At the MACE-MPA-0 (machine-learned potential) level, LiSc2Ni (space group P4/mmm) shows an elastic modulus C44 of 27.22 GPa, a Voigt-Reuss-Hill Poisson ratio ν_VRH of 0.289, a polycrystalline longitudinal sound velocity of 3.982 km s⁻¹, a polycrystalline transverse sound velocity of 2.170 km s⁻¹ and a Debye temperature derived from elastic moduli of 270.1 K.

According to PET-OMAD-S (machine-learned potential), Bi6 Ga5 In2 P1 (space group R3m, rhombohedral) has an elastic modulus C44 of 15.48 GPa, a Voigt-Reuss-Hill Poisson ratio ν_VRH of 0.327, a polycrystalline longitudinal sound velocity of 2.961 km s⁻¹, a polycrystalline transverse sound velocity of 1.502 km s⁻¹ and a Debye temperature derived from elastic moduli of 158.5 K.

According to PET-MAD-S 1.6 (machine-learned potential), Ag1 Al1 Sr1 (space group P-62m, hexagonal) has an elastic modulus C44 of 34.35 GPa, a Voigt-Reuss-Hill Poisson ratio ν_VRH of 0.277, a polycrystalline longitudinal sound velocity of 3.952 km s⁻¹, a polycrystalline transverse sound velocity of 2.196 km s⁻¹ and a Debye temperature derived from elastic moduli of 248.8 K.

At the MACE-MPA-0 (machine-learned potential) level, Sb1 Te1 U1 (space group P4/nmm, tetragonal) shows an elastic modulus C44 of 35.03 GPa and a Voigt-Reuss-Hill Poisson ratio ν_VRH of 0.273.

According to SevenNet-l3i5 (machine-learned potential), Cr1 Fe5 Pd1 (space group R3m, rhombohedral) has an elastic modulus C44 of 51.25 GPa, a Voigt-Reuss-Hill Poisson ratio ν_VRH of 0.386, a polycrystalline longitudinal sound velocity of 5.644 km s⁻¹, a polycrystalline transverse sound velocity of 2.431 km s⁻¹ and a Debye temperature derived from elastic moduli of 357.1 K.

At the MACE-MPA-0 (machine-learned potential) level, O1 Se1 Zn2 (space group P-4m2, tetragonal) shows an elastic modulus C44 of 34.93 GPa, a Voigt-Reuss-Hill Poisson ratio ν_VRH of 0.344, a polycrystalline longitudinal sound velocity of 4.635 km s⁻¹, a polycrystalline transverse sound velocity of 2.261 km s⁻¹ and a Debye temperature derived from elastic moduli of 293.6 K.

At the PET-OMAD-S (machine-learned potential) level, LiAlSiS4 (space group I-4) shows an elastic modulus C44 of 23.52 GPa, a Voigt-Reuss-Hill Poisson ratio ν_VRH of 0.289, a polycrystalline longitudinal sound velocity of 4.899 km s⁻¹, a polycrystalline transverse sound velocity of 2.670 km s⁻¹ and a Debye temperature derived from elastic moduli of 321.8 K.

At the PET-OMAD-S (machine-learned potential) level, Cu8 Mg1 (space group I4/mmm, tetragonal) shows an elastic modulus C44 of 78.20 GPa, a Voigt-Reuss-Hill Poisson ratio ν_VRH of 0.329, a polycrystalline longitudinal sound velocity of 4.896 km s⁻¹, a polycrystalline transverse sound velocity of 2.469 km s⁻¹ and a Debye temperature derived from elastic moduli of 360.4 K.